Calculations on SiSe₂(010)/KMnF₃(100) with r²SCAN+rVV10 yield a work of separation of 0.324 J/m², a shortest distance across of 2.83 Å and an interface dipole of -0.648 eV.
Calculations on the interface of InGaAs (In content 31.25%) with In₀.₁₈₇₅Al₀.₂₅Ga₀.₅₆₂₅As₀.₈₇₅Sb₀.₁₂₅ on GaAs(001) with HSE06 + spin-orbit coupling yield an electron barrier from the first layer into the second of 0.400 eV, a hole barrier from the first layer into the second of -0.0402 eV, a theoretical first layer's gap of 0.878 eV and a theoretical second layer's gap of 1.24 eV.
Calculations on the interface of CdSe with AlSb on GaSb(110) with HSE06 + spin-orbit coupling yield a hole barrier from the first layer into the second of -1.24 eV, a theoretical first layer's gap of 1.39 eV and a theoretical second layer's gap of 1.43 eV.
With r²SCAN+rVV10, we obtain for Sn(100)/ScAl₃N₄(010) [wurtzite (11-20)] a shortest distance across of 2.25 Å and an interface dipole of 1.09 eV.
Calculations on BiI3 on GeSe with HSE06 with r²SCAN's spin-orbit shift yield a theoretical lower sheet's gap of 1.82 eV and a theoretical upper sheet's gap of 2.16 eV.
Calculations on Im-3m Nb(111) on Fm-3m Ir(111) with r²SCAN+rVV10 yield a work of separation of 5.06 J/m², a shortest distance across of 2.56 Å and a contact potential of -1.73 eV.
Calculations on Ag₃PS₄(110)/Y₆WO₁₂(011̄2) with r²SCAN+rVV10 yield a work of separation of 1.03 J/m², a shortest distance across of 2.18 Å and an interface dipole of 2.00 eV.
Calculations on α-niobium subcarbide (#62) with DFT (r2SCAN) yield a volume of 14.1 Å³ per atom.
With r²SCAN+rVV10, we obtain for Pm-3m YMg(100) on Fm-3m SrO(100), fit 2 a shortest distance across of 2.33 Å and an interface dipole of 2.65 eV.
Calculations on Pnma GdGaO3(001) on P21/c LaTaO4(100), fit 2 with r²SCAN+rVV10 with HSE06 band edges (remark: 4f levels left out) yield a valence offset (film less substrate) of 0.435 eV and a conduction offset (film less substrate) of 1.26 eV.
Calculations on HfSi2 on Si(001), with segregated W with r²SCAN with HSE06 band edges (remark: this method failed a lab check: a barrier's change on adding atoms) yield an electron barrier of 0.279 eV and a hole barrier of 0.840 eV.
Calculations on amorphous Er0.5Zn0.5O0.91N0.23 on GaN with r²SCAN with hybrid band edges (remark: a learned potential made the glass; this method failed a lab check: barrier for electrons; 4f levels left out) yield an electron barrier of 0.280 eV.
Calculations on ZrSi(010)/TiC(100) with r²SCAN+rVV10 yield a work of separation of 2.27 J/m², a shortest distance across of 1.90 Å and a contact potential of -0.0722 eV.
With r²SCAN+rVV10, we obtain for Cu(100)/SrCeN₂(101̄4) a shortest distance across of 2.03 Å and an interface dipole of 2.56 eV.
Calculations on ScAl₃(100)/V₂Se₉(110) with r²SCAN+rVV10 yield a shortest distance across of 2.44 Å and an interface dipole of -1.13 eV.
Calculations on InN(101̄0) deposited on PdS₂(001) with r²SCAN+rVV10 with HSE06 band edges yield a valence offset (film less substrate) of -0.882 eV and a conduction offset (film less substrate) of -1.10 eV.